DFT results

ScNbSi (scandium niobium silicide) (space group Fmmm) by PET-OMAD-S (machine-learned potential) -> bulk modulus K 121 GPa
Pb-Sn compound PbSn<sub>4</sub> (space group I-4m2) by PET-MAD-S 1.6 (machine-learned potential) -> bulk modulus K 37 GPa
SrCdSnH<sub>2</sub> (strontium cadmium tin hydride) (space group P3m1) by r2SCAN meta-GGA -> bulk modulus K 39 GPa
Si5C7 (space group P1) by PET-MAD-S 1.6 (machine-learned potential) -> bulk modulus K 200 GPa